Calculated properties

HfInZr (I4mm, no. 107) / HSE06 / energy of formation: -0.24 eV per atom